DFT results

compound  symmetry  functional  bulk modulus B0 [GPa]  lab value
monoclinic MnGaIrO6  C2/c, no. 15  r²SCAN+U  150  -
tetragonal Ti2FeCo2IrAl2  P-4m2, no. 115  r2SCAN meta-GGA  184  -
tetragonal In14SnBi  P4/mmm, no. 123  r2SCAN meta-GGA  41  -
InSnF3  Cmcm  r²SCAN+rVV10  20  -
Ba2Eu3Si7  P-62m  r2SCAN meta-GGA  54  -
monoclinic Na3FeSe3  P21/c, no. 14  r2SCAN meta-GGA  25  -
orthorhombic Sr(VO)2(AsO4)2  P212121, no. 19  r²SCAN+U  87  -
rhombohedral ZnSe  R3m, no. 160  r2SCAN meta-GGA  65  ZnSe (zincblende, F-43m): bulk modulus = 62 GPa (ultrasonic)
trigonal ordered Mg0.5Zn0.5Se  P3m1, no. 156  r²SCAN+rVV10  58  -
tetragonal CaZrPt2  P4/mmm, no. 123  r2SCAN meta-GGA  102  -
triclinic BaAg2SnSeS3  P1, no. 1  r²SCAN+rVV10  41  -
α-ZnC2O4·2H2O  -  r²SCAN+rVV10  36  -
tetragonal NbVCrRu  P4mm, no. 99  r2SCAN meta-GGA  173  -
triclinic NaSc3(H2PO3)6(HPO3)2  P-1, no. 2  r2SCAN meta-GGA  30  -
Y4AuAl3  P4/mmm  r2SCAN meta-GGA  71  -
tetragonal Ti4Ga5Sn  P4/m, no. 83  r2SCAN meta-GGA  114  -
C11H11N5O4  P-1  r²SCAN+rVV10  16  -
AcAuSbH  P3m1  r2SCAN meta-GGA  71  -
Ti5C4O  C2/m  r2SCAN meta-GGA  255  -
cubic KBiO3  Pn-3, no. 201  r2SCAN meta-GGA  65  -
YbZnIn  P63/mmc  r2SCAN meta-GGA  54  -
tetragonal CaNiAl5  P4/mmm, no. 123  r2SCAN meta-GGA  84  -
tetragonal HfSiAs  P4/nmm, no. 129  r2SCAN meta-GGA  131  -
La8P3Te3S  R-3m  r²SCAN+rVV10  63  -